DFT results

| Crystal | Symmetry | Functional | Result | measured |
|---|---|---|---|---|
| rock-salt lanthanum phosphide | - | r2SCAN+rVV10 | mass density 5.09 g/cm^3; decomposition energy (negative if stable) -237 meV/atom; E_coh 5.71 eV atom⁻¹ | density 5.22 g/cm³, cohesive energy 1050 kJ/mol (heats of formation) |
| BeNd2SrO5 | Pna21 | r²SCAN | K0 148 GPa | - |